{"formula": "monoclinic ZrO2", "sg": "P21/c", "case": "interstitial O, charge +2, atom: Zr with 8 O at 2.05 to 2.29 Å, 2.3 Å from the defect", "xc": "HSE06 ΔSCF on r2SCAN geometries", "remark": "such values missed their lab check, which had only other elements", "Zr 3d core-electron binding energy shift (ΔCEBE) relative to the pristine lattice [eV]": 0.72}